| formula | case | theory | remark | result |
|---|---|---|---|---|
| SiH2N(C(CH3)(NCH(CH3)2))(CH(CH3)2) adsorbed on Ni/Si-terminated NiSi(010) (axes b < a < c) | - | rev-vdW-DF2 | - | nearest surface Si distance from adsorbate C 2.02 Å; nearest surface Si distance from adsorbate N 1.75 Å; nearest surface Ni distance from adsorbate Si 2.27 Å; nearest surface Ni distance from adsorbate H 1.64 Å; d_C–C of the adsorbed species 1.53 Å; maximum C-N bond length within the adsorbate 1.50 Å |
| acac adsorbed on Co/Si-terminated CoSi2(110) | acac: acetylacetonate | rev-vdW-DF2 | - | nearest surface Si distance from adsorbate C 1.94 Å; nearest surface Si distance from adsorbate O 1.70 Å; nearest surface Co distance from adsorbate C 2.23 Å; d_max(C-C) within the adsorbate 1.52 Å; maximum C-O bond length within the adsorbate 1.43 Å |
| CH2C adsorbed on Si-terminated NiSi2(111) | - | rev-vdW-DF2 | - | nearest surface Si distance from adsorbate C 1.95 Å; nearest surface Ni distance from adsorbate C 2.03 Å; d_C–C of the adsorbed species 1.51 Å; C–H bond length in the adsorbate 1.10 Å |
| CH3CH2CH2C on a C54 TiSi2(131) surface terminated by both Si and Ti atoms (indexed with a < b < c) | - | rev-vdW-DF2 | - | nearest surface Si distance from adsorbate C 1.84 Å; nearest surface Ti distance from adsorbate C 2.42 Å; nearest surface Ti distance from adsorbate H 2.12 Å; d_C–C of the adsorbed species 1.53 Å |
| CH3C(CH2)N surface species on a TaSi2(10-12) slab with silicon termination | - | rev-vdW-DF2 | the surface itself rearranges | nearest surface Si distance from adsorbate C 2.06 Å; nearest surface Ta distance from adsorbate C 2.26 Å; nearest surface Si distance from adsorbate N 1.83 Å; nearest surface Ta distance from adsorbate N 2.17 Å; maximum C-H bond length within the adsorbate 1.11 Å; d_max(C-C) within the adsorbate 1.51 Å |
| CHCHCHC(C)CH adsorbed on Ni-terminated δ-Ni2Si(100) (axes b < a < c) | - | rev-vdW-DF2 | - | nearest surface Si distance from adsorbate C 1.86 Å; nearest surface Ni distance from adsorbate C 1.96 Å; d_max(C-C) within the adsorbate 1.46 Å |
| CH3NCHC adsorbed on Co/Si-terminated CoSi(100) | - | rev-vdW-DF2 | - | nearest surface Si distance from adsorbate C 1.83 Å; nearest surface Co distance from adsorbate C 2.18 Å; nearest surface Co distance from adsorbate N 1.94 Å; d_C–C of the adsorbed species 1.45 Å; C–H bond length in the adsorbate 1.10 Å; maximum C-N bond length within the adsorbate 1.46 Å |
| CH3CCH3(ads) on Si-terminated WSi2(112), tetragonal phase | - | rev-vdW-DF2 | - | nearest surface Si distance from adsorbate C 1.93 Å; maximum C-H bond length within the adsorbate 1.11 Å; d_max(C-C) within the adsorbate 1.53 Å |
| adsorbed CH2CCHCCH2 on the Si-terminated (011) facet of PtSi (axes chosen so that b < a < c) | - | rev-vdW-DF2 | - | nearest surface Si distance from adsorbate C 1.89 Å; nearest surface Pt distance from adsorbate C 2.17 Å; d_max(C-C) within the adsorbate 1.52 Å |
| CCC surface species on a NbSi2(10-12) slab with silicon termination | - | rev-vdW-DF2 | the surface itself rearranges | nearest surface Si distance from adsorbate C 1.89 Å; nearest surface Nb distance from adsorbate C 2.27 Å; d_max(C-C) within the adsorbate 1.37 Å |
| hexafluorobutadiene adsorbed on bare Si(100), with buckled dimers (p(2×2)) | coverage 0.85 per nm², intact | r²SCAN+rVV10 | - | minimum C-Si distance between adsorbate C and surface Si 1.97 Å; maximum adsorption-induced C–C bond length change 0.237 Å; largest C-F bond length change upon adsorption 0.081 Å |
| CCHCHCC adsorbed on Sc/Si-terminated ScSi(010) (axes c < a < b) | - | rev-vdW-DF2 | - | nearest surface Si distance from adsorbate C 1.91 Å; nearest surface Sc distance from adsorbate C 2.21 Å; d_max(C-C) within the adsorbate 1.44 Å; C–H bond length in the adsorbate 1.10 Å |
| CH3C(CH3)NH on Si-terminated hexagonal MoSi2(10-11) | - | rev-vdW-DF2 | - | nearest surface Si distance from adsorbate C 1.96 Å; nearest surface Si distance from adsorbate N 1.84 Å; nearest surface Mo distance from adsorbate N 2.29 Å; d_max(C-C) within the adsorbate 1.53 Å; C–N bond length in the adsorbate 1.52 Å |
| CH2C adsorbed on Si-terminated ZrSi2(021) (axes c < a < b) | - | rev-vdW-DF2 | - | nearest surface Si distance from adsorbate C 1.84 Å; nearest surface Zr distance from adsorbate C 2.32 Å; d_C–C of the adsorbed species 1.38 Å; C–H bond length in the adsorbate 1.10 Å |
| HCN surface species on a Mo3Si(110) slab with silicon termination | - | rev-vdW-DF2 | - | nearest surface Si distance from adsorbate C 1.89 Å; nearest surface Mo distance from adsorbate C 2.31 Å; nearest surface Si distance from adsorbate N 1.81 Å; nearest surface Mo distance from adsorbate N 2.19 Å; C–H bond length in the adsorbate 1.11 Å; C–N bond length in the adsorbate 1.40 Å |
| CNH2 on MnP-type RhSi(011), Si-terminated, in the b < a < c axis setting | - | rev-vdW-DF2 | - | nearest surface Si distance from adsorbate C 1.84 Å; nearest surface Rh distance from adsorbate C 2.00 Å; C–N bond length in the adsorbate 1.31 Å; N–H bond length in the adsorbate 1.02 Å |
| CH3C/TiSi(210) adsorption system (Si-terminated surface, crystal axes chosen so that b < c < a) | - | rev-vdW-DF2 | - | nearest surface Si distance from adsorbate C 1.91 Å; nearest surface Ti distance from adsorbate C 2.04 Å; nearest surface Ti distance from adsorbate H 2.08 Å; d_C–C of the adsorbed species 1.49 Å; maximum C-H bond length within the adsorbate 1.16 Å |